Simulation summary

Crystal; Symmetry; Case; experiment; Method; Remark; Result
trigonal Al2Cu; P-3m1; Zn on the Al site, dopant: Zn, 5.56%; -; r2SCAN meta-GGA; -; density of states within about 0.4 eV of the Fermi level 0.259 states/eV per atom
orthorhombic IrPtSi2 (100) surface; Pmn2_1; d_slab = 5.3 Å; -; WC; -; density of states within about 0.4 eV of the Fermi level 0.431 states/eV per atom
hexagonal CaCuP; P6_3/mmc; -; -; r2SCAN meta-GGA; doubtful: the average over energy may be far from the value at the Fermi level itself, and can even change the other way; density of states within about 0.4 eV of the Fermi level 0.168 states/eV per atom
trigonal ZrTe2; P-3m1; neutral Zr vacancy, calculated in a cell of 27 atoms; -; DFT-LDA; -; density of states within about 0.4 eV of the Fermi level 0.369 states/eV per atom
trigonal SnPtSSe3; P3m1; As on the Se site (site 1 of 3), 1 out of 12; -; DFT-LDA; -; density of states within about 0.4 eV of the Fermi level 0.256 states/eV per atom
cubic Fe3Ge; Pm-3m; As on the Ge site, dopant: As, 25%; -; DFT (PBE); -; "density of states within about 0.4 eV of the Fermi level 0.954 states/eV per atom; spin polarisation near the Fermi level -41.33 %; net spin moment of the cell 24.78 μB; largest spin moment on one atom 2.100 μB"
tetragonal Fe; I4/mmm; -; Fe (γ (fcc), Fm-3m): ordered moment = 0.7 μB (for Fe, approximate, metastable γ-Fe at low temperature); DFT (PBE); -; "density of states within about 0.4 eV of the Fermi level 1.256 states/eV per atom; largest spin moment on one atom 1.538 μB"
AuLiGa; F-43m; Cu substituting for Li, 25% Cu; -; DFT (PBEsol); -; density of states within about 0.4 eV of the Fermi level 0.408 states/eV per atom
rhombohedral ordered Sn0.2Ge0.2Si0.6; R3m; neutral Ge vacancy (site 1 of 2), calculated in a cell of 30 atoms; -; r2SCAN meta-GGA; -; density of states within about 0.4 eV of the Fermi level 0.193 states/eV per atom
monoclinic Sr3CdFe2O6; C2/m; -; -; revPBE; -; "density of states within about 0.4 eV of the Fermi level 0.309 states/eV per atom; spin polarisation near the Fermi level -52.81 %; largest spin moment on one atom 2.806 μB"
cubic Al; Fm-3m; -; -; AM05; doubtful: the k-mesh, or the interpolation on it, may be too coarse; density of states within about 0.4 eV of the Fermi level 0.414 states/eV per atom
rhombohedral PtAu; R-3m; neutral Au on the Pt site, calculated in a cell of 32 atoms; -; DFT (PBEsol); -; density of states within about 0.4 eV of the Fermi level 0.595 states/eV per atom
Sn2GeSi; P3m1; neutral Ge vacancy (next to 4 Sn), 32-atom cell; -; DFT (PBEsol); -; density of states within about 0.4 eV of the Fermi level 0.268 states/eV per atom
Pb3Si5; Pmm2; -; -; DFT (PBEsol); -; density of states within about 0.4 eV of the Fermi level 0.274 states/eV per atom
cubic RuNiAl2; Fm-3m; Mn on the Ni site, 1 out of 8; -; DFT (PBE); -; density of states within about 0.4 eV of the Fermi level 0.421 states/eV per atom
orthorhombic TiOBr; Pmmn; Te on the Br site, dopant: Te, 25%; -; WC; -; density of states within about 0.4 eV of the Fermi level 0.635 states/eV per atom
chromite (FeCr2O4); -; -; -; r²SCAN+rVV10; doubtful; "density of states within about 0.4 eV of the Fermi level 0.385 states/eV per atom; spin polarisation near the Fermi level 98.62 %"
HfTi5N6; P2/m; Pb substituting for Ti (site 3 of 3), 10% Pb; -; DFT (PBEsol); -; density of states within about 0.4 eV of the Fermi level 0.393 states/eV per atom
trigonal Pt3SSe5; P3m1; Sb on the Se site (site 3 of 5), dopant: Sb, 20%; -; rev-vdW-DF2; -; density of states within about 0.4 eV of the Fermi level 0.308 states/eV per atom
trigonal NbWS3Se; P3m1; Zr on the Nb site, 1 out of 4; -; GFN1-xTB (tight binding); -; density of states within about 0.4 eV of the Fermi level 0.485 states/eV per atom
layered LiTiO2; -; neutral O vacancy, calculated in a cell of 28 atoms; -; WC; -; density of states within about 0.4 eV of the Fermi level 0.382 states/eV per atom
trigonal Ag3Zn7; P3m1; Sn on the Zn site (site 6 of 7), dopant: Sn, 4.76%; -; revPBE; doubtful; density of states within about 0.4 eV of the Fermi level 0.265 states/eV per atom
monoclinic Hf2CN; C2/m; O on the N site (site 1 of 2), dopant: O, 25%; -; optB86b-vdW; doubtful: the average over energy may be far from the value at the Fermi level itself, and can even change the other way; density of states within about 0.4 eV of the Fermi level 0.261 states/eV per atom
hexagonal TaPbS2; P6_3/mmc; O on the S site, dopant: O, 25%; -; DFT (PBE); -; density of states within about 0.4 eV of the Fermi level 0.326 states/eV per atom
trigonal TaWS2Se2; P3m1; neutral W on the Se site (next to 3 W), calculated in a cell of 24 atoms; -; TPSS; -; density of states within about 0.4 eV of the Fermi level 0.486 states/eV per atom
trigonal ordered Ta0.5Nb0.5C; P-3m1; -; -; DFT (PBEsol); -; density of states within about 0.4 eV of the Fermi level 0.337 states/eV per atom
cubic YB6; Pm-3m; -; -; MS2; -; density of states within about 0.4 eV of the Fermi level 0.119 states/eV per atom
orthorhombic NbMoWReS8; Pmm2; -; -; rev-vdW-DF2; -; "density of states within about 0.4 eV of the Fermi level 0.409 states/eV per atom; energy of mixing from NbW2ReS8 and NbMo2ReS8 in the Pmm2 structure -0.352 meV/atom"
cubic PdSb2; Pa-3; neutral Sb self-interstitial, calculated in a cell of 24 atoms; -; optB88-vdW; -; density of states within about 0.4 eV of the Fermi level 0.398 states/eV per atom
orthorhombic Ta3B4; Immm; Zr on the Ta site (12-fold site), 1 out of 15; -; DFT (PBEsol); -; density of states within about 0.4 eV of the Fermi level 0.254 states/eV per atom
monoclinic Pt7PdGeSi7; Pm; -; -; DFT (PBE); -; density of states within about 0.4 eV of the Fermi level 0.252 states/eV per atom
Ni2Al3In3; P2/m; -; -; WC; -; density of states within about 0.4 eV of the Fermi level 0.402 states/eV per atom